First-principles data

We ran r2SCAN on H2In3Ti9 (space group R3m) and found that its mass per unit volume is 5.95 g/cm^3, its energy of cohesion is 4.11 eV atom⁻¹ and its total DOS at the Fermi energy is 0.726 per eV per atom.
When I2S2 (space group C2) is calculated with r2SCAN, the high-frequency dielectric constant is 5.49, the min. optical phonon freq. (Γ point) is 43 cm⁻¹, the top of the phonon spectrum at Γ with the LO–TO correction applied is 508 cm⁻¹ and the average frequency of the IR-active modes is 56 cm⁻¹.
When AlCo2LiO4 (space group Cmmm) is calculated with r²SCAN+U, the maximum local moment m_max is 2.56 μB, the magnetization is 0.00 T and the energy change from FM to the most stable non-FM ordering is -97 meV per magnetic atom.
We ran r²SCAN+rVV10 on InSe2V (space group P-6m2) and found that its V/N is 21.9 Å³ per atom.
We ran r²SCAN+rVV10 on NaAuSe (space group Cmcm) and found that its V/N is 23.9 Å³ per atom.
When NaO3RbTi (space group Cmcm) is calculated with HSE06, the theoretical E_gap is 5.32 eV.
When Ga4SeS3 (space group P3m1) is calculated with r²SCAN+rVV10, the enthalpy of formation is -0.73 eV atom⁻¹.
When RbPt2B2 (space group C2/m) is calculated with r2SCAN, the transparency bandwidth above the lowest plasmon energy is 1.24 eV, the width of the photon-energy range with indefinite permittivity is 0.93 eV, the chroma C* is 9, the L* colour parameter is 51, the a* (redness/greenness) is -1 and the yellowness (b*) is -9.
When Ag2AlLi2 (space group R-3m) is calculated with r2SCAN, the transparency bandwidth above the lowest plasmon energy is 0.00 eV, the width of the photon-energy range with indefinite permittivity is 0.00 eV, the chroma C* is 7, the L* colour parameter is 93, the a* (redness/greenness) is -3 and the yellowness (b*) is 6.
We ran a fit to the RPA's screening (on r²SCAN's bands) on GeSnTe2 (space group Cm) and found that its range-separation parameter of the model dielectric function is 1.19 Å⁻¹.
When Pb(IO3)F (space group Pca21) is calculated with r²SCAN+rVV10, the theoretical E_gap is 3.58 eV.
We ran r²SCAN+rVV10 on AsInTe2 (space group R-3m) and found that its mass per unit volume is 6.57 g/cm^3, its energy relative to competing phases is 162 meV per atom, its energy of cohesion is 2.78 eV atom⁻¹ and its total DOS at the Fermi energy is 0.12 per eV per atom.
We ran r2SCAN on LiBaP (space group P-6m2) and found that its static dielectric constant ε_0 is 21.3.
When Br2CdGa2Ge2Te2 (space group P-3m1) is calculated with r²SCAN+D4, the total magnetic moment per atom is 0.00 μB/atom.
We ran HSE06 on rock-salt strontia and found that its theoretical smallest direct gap is 4.89 eV. Experimentally, it has a smallest direct gap of 5.79 eV (NaCl type, single crystal, 2 K, direct gap at X point).
When Br5Cd3I (space group Pmn2_1) is calculated with HSE06 with spin-orbit coupling, the bandgap calculated using HSE06 with SOC is 2.53 eV, the VBM spin splitting (HSE06) is 98 meV, the VBM Rashba splitting coefficient calculated with HSE06 is 1.12 eV Å, the HSE06 VB-edge uniaxial spin fraction is 100 %, the HSE06 overall share of valence-band-edge spins along a single axis is 100 % and the spin splitting at the bottom of the conduction band with the HSE06 hybrid functional is 1 meV.
We ran PBEsol on N2O3Ti3 (space group Cmcm) and found that its enthalpy of formation is -2.44 eV atom⁻¹.
When TiCoAl5 (space group P4/mmm) is calculated with phonons alone in r²SCAN, at 300 K, the r2SCAN electron mean free path at 300 K is 14.1 nm.
When Cl3IPd2 (space group P1) is calculated with r²SCAN+rVV10, averaged at 300 K, the average hole effective mass is 1.22 m_0.
When ScOF (space group Pmmn) is calculated with r²SCAN+rVV10, the min. optical phonon freq. (Γ point) is -88 cm⁻¹ and the top of the phonon spectrum at Γ with the LO–TO correction applied is 769 cm⁻¹.
We ran r2SCAN on B2BaC6 (space group P6/mmm) and found that its theoretical E_gap is 0.00 eV.
When Mg4Hf3TiRh8 (space group Pm-3m) (wavelength: 633, thickness: 10) is calculated with PBEsol, for the best-conducting or the mean polarisation (remark: above a zero of ε1 at 0.36 eV that is too damped to count), the lowest plasmon excitation energy (polarization-averaged or polarized along the best-conducting direction) is 15.60 eV.
When rubidium germanium tribromide (space group R3m) (start: r²SCAN) is calculated with G0W0 from r²SCAN, the minimum direct G0W0 band gap (r2SCAN starting point) is 1.86 eV and the r2SCAN-based G0W0 direct–fundamental gap difference is 0.00 eV.
When Al2S4Se (space group I4/m) is calculated with r²SCAN+rVV10, the V/N is 21.3 Å³ per atom.